[PBEsol on HSE06 geometries] wurtzite AlN (P6_3mc), Hf replacing Al paired with B replacing Al (HfAl–BAl), charge 0, spin 1/2, about C1 symmetry, nucleus: N with 1 B at 1.58 Å, 2 Al at 1.94 to 1.95 Å and 1 Hf at 2.09 Å, 2.09 Å from the atom with the most spin: ¹⁴N Fermi contact hyperfine constant = 20.1 MHz, dipolar hyperfine coupling T of ¹⁴N (A∥ = A_iso + 2T) = 1.65 MHz, ¹⁴N nuclear quadrupole coupling constant = -1.53 MHz, Voronoi spin population of the atom = 0.058 electrons
[r2SCAN meta-GGA] N on O's site with added H near the interface of amorphous Al2O3 on amorphous InGa3Zn2O8, 0.2 Å into the amorphous InGa3Zn2O8 from interface 1 (remark: one site in one model; a nearby site is lower; a lower state of another sort isn't counted; includes a wider rearrangement of the stack; the passivant doesn't stay bonded at the defect; an unsure charge correction; not checked against measurements): Eb(H) at EF = midgap of a-InGa3Zn2O8 (vs. free H atom, Eb > 0 means bound) = 3.84 eV
[r2SCAN+rVV10 + harmonic transition-state theory on rescaled rev-vdW-DF2 geometries and vibrations] oxygen diffusion from below toward the Ru(10-11) surface, 1.5 O/nm², most stable site at 2.15–4.3 Å depth → most stable site at depth ≤ 2.15 Å (remark: the same calculation in rev-vdW-DF2 missed its lab check): decimal logarithm of the rate constant k in reciprocal seconds at 200 °C = -2.1, decimal logarithm of the rate constant k in reciprocal seconds at 300 °C = 0.6, decimal logarithm of the rate constant k in reciprocal seconds at 400 °C = 2.5
[RPBE on rescaled r2SCAN geometries] Al3Ni2 (P-3m1): bulk electronic density of states at EF = 0.286 states/(eV atom)